{"formula": "Sn(NMe2)4 adsorbed on aminated monoclinic HfO2(001), with 3.8 bridging NH2 and 3.8 bridging OH per nm²", "case": "coverage 0.95 per nm², reacted: SnC8H25N4 (with H from the surface, on Hf and N)", "xc": "ωB97M-V//r²SCAN+rVV10", "remark": "not checked against measurements; the surface is metastable, as it has a lower form; other products may be lower", "energy of reactive adsorption from the gas phase, negative for exothermic adsorption [eV]": -1.62}